DFT results

Compound; Symmetry; Case; Functional; Remark; Result
SiTe2; I-42d; -0.8% [001] uniaxial strain; PBEsol; -; theoretical band gap Eg 0.75 eV
ordered Cd2BeS0.5Te2.5; P3m1; -; PET-OMAD-S (machine-learned potential); -; E_f -0.28 eV atom⁻¹
LiOSY; P4/nmm; -; PET-MAD-S 1.6+D3(BJ) (machine-learned potential); -; bulk modulus 73 GPa
ordered In0.4Ga0.6As0.2Sb0.8; Imm2; -; LDA; doubtful: it includes the strain energy of another functional's geometry; E_f -0.13 eV atom⁻¹
ordered Sn0.5Ge2.5C; Cmm2; P = 6 GPa; HSE12s; doubtful: the cell's symmetry or starting geometry may have kept it from a lower structure; DOS near EF (about ±0.2 eV) 0.170 states/eV per atom
BiInO4; Cmcm; -; SevenNet-0 (machine-learned potential); -; average volume per atom 15.9 Å³ per atom
IrMo2Rh; I4/mmm; -; optPBE-vdW; -; E_f -0.26 eV atom⁻¹
AgCu3Sc4; Im-3m; -; LDA; -; average volume per atom 16.6 Å³ per atom
IrNiW6; Pm-3; -; OFR2; -; DOS near EF (about ±0.2 eV) 1.176 states/eV per atom
AgCuGeTe4Zn; I-4; +1.5% biaxial strain parallel to (001); r2SCAN+SOC; -; DOS near EF (about ±0.2 eV) 0.069 states/eV per atom
tetragonal perovskite HfO3Sr; -; +1.5% biaxial strain parallel to (110); PBEsol; -; "lowest optical-branch frequency at the BZ center (negative for an imaginary mode) -71.58 cm-1; orientationally averaged electronic relative permittivity εr,∞ 4.485; direction-averaged n(0) 2.118"
Al2HgTe4; P-42m; -; PBEsol; without LO-TO splitting; ω_max(Γ) 341 cm-1